With r²SCAN, we obtain for K2SrCd2S4 (C2/m, no. 12) a mean distance from K to its 14 nearest neighbours of 3.713 Å.